DFT results

Within ωB97M-V/SMD//B3LYP-D4, the second transition state in the aqueous cleavage of the Si-O bond of Si(OH)3-OTi(OH)3 (a cluster model of a silicate of Ti) by HF2⁻ (3 further explicit waters, etchant at 1 mol/L, associative path; at this point: Si-O breaks) is found to have a Wiberg bond index (WBI) for the Si-O bond to the departing group of 0.24. a Pca2_1 Hf₀.₅Zr₀.₅O₂ (111) slab in vacuum (6 cation layers) (polar axis c, Hf and Zr in alternate planes, with 1 × (OH⁻ added on the positive face and H⁺ added on the negative face), doped with 2 Y for Hf and 1 O vacancy per 45 Å² cell, dopants in the outermost cation layer at the polarization's positive face) was studied in r2SCAN on r2SCAN+rVV10 geometries (remark: not checked against measurements; includes a lasting rearrangement of the host), where its E_sol (from bixbyite Y₂O₃, releasing m-HfO₂) equals -0.840 eV per Y. A lithium–lithium defect pair (Li(Zn)–Li(Zn)) in indium gallium zinc oxide (InGaZnO₄) in P2/m (no cation disorder, net spin moment per supercell 1 μB in charge state -1 and 0 μB in charge state -2) was studied in HISS (remark: the pair isn't bound at some charges; such values missed their lab check), where its photon energy of vertical emission on electron capture at charge -1, if radiative equals 0.44 eV, its vertical photoionization energy for electron emission from charge state -2 equals 3.86 eV, its vertical emission energy for radiative hole capture at charge state -2 equals 0.18 eV and its vertical photoionization energy for hole emission from charge state -1 equals 3.61 eV. Within HSE06 ΔSCF on r2SCAN geometries, an O atom (neighbours Ga at 1.85 Å (which has 4 O), Ga at 1.87 Å (4 O), In at 2.28 Å (6 O); 2.34 Å from the defect) at an O vacancy holding one H (charge +1; as H on metal; the missing O was bonded to 1 In and 2 Ga; nearest metals Ga at 1.9 Å, In at 2.3 Å, Ga at 2.5 Å, Ga at 2.8 Å and Ga at 3.5 Å) in amorphous In-Ga mixed oxide with a molar In-to-Ga ratio of 1:2 (remark: not checked against measurements; a learned potential made the glass; without the cell's charged background, about 0.2 eV higher per unit of positive charge) is found to have a XPS chemical shift ΔE_b of the O 1s level relative to its mean in the defect-free film of 0.05 eV. A surface Mg atom (bonded to 3 O, and to C of the adsorbate; 0.5 Å above the adsorbate-free surface's top heavy atom) beside the adsorbed product of the step AlMe3 → AlMe2* + Me* on bare MgO(100) (coverage 0.71 per nm²) was studied in r2SCAN ΔSCF on r2SCAN+rVV10 geometries (remark: its lab check passed, but had no case like this; the product may have lower forms), where its Mg 2p3/2 core-level shift with respect to the substrate line equals -0.14 eV, its Mg 2p3/2 initial-state shift vs. the substrate line equals -0.31 eV and its final-state contribution to the Mg 2p3/2 core-level shift relative to the substrate peak equals 0.17 eV. Within HSE06 on r2SCAN geometries, an O atom (bonded to 2 In, 1 Ga and 1 Zn at 1.84 to 2.27 Å) in non-crystalline In–Ga–Zn oxide with [In]:[Ga]:[Zn] = 10:1:1 (melt-quench model no. 5, without defects) (remark: such values missed their lab check; a learned potential made the glass) is found to have a ¹⁷O NMR quadrupolar coupling parameter C_Q of -3.78 MHz. the reaction Ni(CH2CHCH2)(Cp)* + H* → Ni(Cp)* + CH3CHCH2* on Ni-terminated δ-Ni2Si(100) (axes b < a < c) precovered with 7.6 H per nm² (surface cell area 1.05 nm²) was studied in harmonic transition-state theory on r2SCAN+rVV10//rev-vdW-DF2 (remark: the same calculation in rev-vdW-DF2 missed its lab check on clean surfaces' barriers; the layer rearranges into a higher form than its reference, and a lower one may exist; an adsorbate's ring lies on the surface, and has nearly left its metal; the barrier may be too low, as DFT didn't follow the whole path; DFT didn't follow the whole path; may be too fast, as any rise to the separated fragments isn't counted), where its 200 °C forward rate constant per site at unit coverages, log10(k/s⁻¹) equals 3.6, its 300 °C forward rate constant per site at unit coverages, log10(k/s⁻¹) equals 5.2 and its 400 °C forward rate constant per site at unit coverages, log10(k/s⁻¹) equals 6.4. Within PBE0-D3(BJ)//ωB97X-D3(BJ), an intermediate of the gas-phase silylation Pt(CH3)2(cod) + Si2Cl6 → Pt(SiCl3)(CH3)(cod) + SiCl3CH3 (singlet, whose only reacting bonds are the old Pt-C and the new Pt-Si; cod: 1,5-cyclooctadiene) (remark: not checked against measurements) is found to have a H(298 K) − ΣH(free reactants, 298 K) of -65.7 kJ mol⁻¹.